Calculated properties

| compound | system | method | remark | QCC C_Q for In-115 [MHz] |
|---|---|---|---|---|
| InGaZnO4 in the amorphous phase | In atom (bonded to 5 O; 3.45 Å from the defect) at an O vacancy (charge 0; the missing O was bonded to 1 In, 1 Ga and 1 Zn; nearest metals In at 1.6 Å, Ga at 1.6 Å, Zn at 2.7 Å, Zn at 3.1 Å and Ga at 3.4 Å) | HSE06 on r2SCAN geometries | such values missed their lab check, which had only other elements; a learned potential made the glass | 124 |